Calculated properties

Formula & Symmetry & Case & Functional & Electron affinity [eV] \\
\hline
TiNa2O3 & C2/c & (001) face, 10.0 Å slab & LDA & 2.03 \\